Simulation summary

a free-standing (100) film of 6 cation layers cut from polar orthorhombic (Pca21) HfO2, polar axis c, 2×1 cell, bare by r2SCAN on r2SCAN+rVV10 geometries (remark: not checked against measurements) => E$_{surf}$ (mean of both faces) 1.70 J m-2, E − E(bulk monoclinic P21/c) 508.8 meV per cation, relative energy of the parent bulk polymorph, referenced to bulk monoclinic P21/c 61.7 meV per cation, abs(E$_{vac}$(top face) − E$_{vac}$(bottom face)) 0.00 eV
a free-standing (111) film of 2 cation layers cut from monoclinic (P21/c) Hf0.5Zr0.5O2, Hf and Zr in alternate planes, with 4 H2O taken up on each face per 49 Å² cell by HSE06 on r2SCAN+rVV10 geometries (remark: the same calculation in r2SCAN+rVV10 missed its lab check) => E$_{surf}$ (mean of both faces, relative to the crystal and free H2O at 0 K) -0.08 J m-2, adsorption energy per H$_2$O relative to the bare film (negative if favorable) -1.029 eV
slab model of the tetragonal ZrO$_2$ (101) surface (P42/nmc, free-standing, 5 cation layers), indexed on a 3.6 × 3.6 × 5.2 Å cell, with 1 HCl taken up on each face per 45 Å² cell by PBEsol on r2SCAN+rVV10 geometries (remark: not checked against measurements) => E$_{surf}$ (mean of both faces, relative to the crystal and free HCl at 0 K) 0.54 J m-2, relative energy (references: bulk monoclinic P21/c and free HCl, 0 K) 230.7 meV per cation, relative energy of the parent bulk polymorph, referenced to bulk monoclinic P21/c 78.7 meV per cation, adsorption energy per HCl relative to the bare film (negative if favorable) -1.860 eV